Computed values

According to PBE, NaSeCN in Pnma has a formation energy per atom of -0.24 eV/atom.
At the r2SCAN+rVV10 level, BiPd3O6 in Cmmm, #65 shows a formation energy per atom of -0.76 eV/atom.
According to r2SCAN, TlNbO3 in C2/m has a formation energy per atom of -2.33 eV/atom.
According to r2SCAN, Ta3Mn5Sn2 in R-3m, #166 has a formation energy per atom of -0.04 eV/atom.
At the r2SCAN level, BaMg3Zn2 in P6/mmm, #191 shows a formation energy per atom of -0.13 eV/atom.
According to r2SCAN+rVV10, Mn3NiN (manganese nickel nitride) in P21/m, #11 has a formation energy per atom of -0.27 eV/atom.
At the r2SCAN level, LaMnGa in P4/nmm, #129 shows a formation energy per atom of -0.47 eV/atom.
At the r2SCAN level, Cd3ZnS4 in P-4m2 shows a formation energy per atom of -0.84 eV/atom.
According to r2SCAN+U, Cs2V2ClF5 in Amm2, #38 has a formation energy per atom of -2.82 eV/atom.
According to r2SCAN+rVV10, MnBr2·2H2O in Immm, #71 has a formation energy per atom of -1.12 eV/atom.
According to r2SCAN+rVV10, LiTlPo in P63mc, #186 has a formation energy per atom of -0.56 eV/atom.
At the PBE level, KLi2BN2 in I4/mmm shows a formation energy per atom of -0.72 eV/atom.
According to optB86b-vdW, CsAgBr2 in Cmcm, #63 has a formation energy per atom of -1.11 eV/atom.
According to r2SCAN, KReO2(CN)2 in P4/mmm, #123 has a formation energy per atom of -0.70 eV/atom.
At the PBE level, HfZrSiO6 in C2 shows a formation energy per atom of -3.19 eV/atom.
According to r2SCAN, Ra2CuTeO6 in I4/mmm, #139 has a formation energy per atom of -1.90 eV/atom.
At the HSE06 level, NaLiAg2S2 in P-4m2 shows a formation energy per atom of -0.71 eV/atom.
According to r2SCAN, KTlF4 in P-6, #174 has a formation energy per atom of -2.37 eV/atom.
At the HSE06 level, CClF3 (CFC-13) in Cmc21, #36 shows a formation energy per atom of -1.54 eV/atom.
At the LDA level, Zn7Ga6 in R-3, #148 shows a formation energy per atom of 0.06 eV/atom.
At the r2SCAN level, Hf2Ti3Ni2Os3 in Cmcm shows a formation energy per atom of -0.55 eV/atom.
At the HSEsol level, NaSrBi in P-62m shows a formation energy per atom of -0.88 eV/atom.
According to r2SCAN, KNa2CoO4 in I-42m has a formation energy per atom of -1.39 eV/atom.
According to r2SCAN+rVV10, PbReO4F in P21, #4 has a formation energy per atom of -1.92 eV/atom.
According to r2SCAN+U, CsCoO2 in F-43m, #216 has a formation energy per atom of -1.33 eV/atom.
At the r2SCAN level, Ca2CuZn in Amm2, #38 shows a formation energy per atom of -0.18 eV/atom.
At the HSE06 level, Y2Cr2O7 in I41/a, #88 shows a formation energy per atom of -2.76 eV/atom.
At the r2SCAN level, LiTaO2 in R3m, #160 shows a formation energy per atom of -2.56 eV/atom.
At the r2SCAN+rVV10 level, TlGdSe2 in R-3m, #166 shows a formation energy per atom of -1.57 eV/atom.
According to HSEsol, ordered GeSe0.5S1.5 in I-42d, #122 has a formation energy per atom of -0.36 eV/atom.
According to r2SCAN+rVV10, NaCl-type lutetium nitride has a formation energy per atom of -2.16 eV/atom. In experiments on it, the formation enthalpy is -339 kJ/mol (rock salt).
According to r2SCAN+rVV10, Th2ScH6 in P-3m1 has a formation energy per atom of -0.59 eV/atom.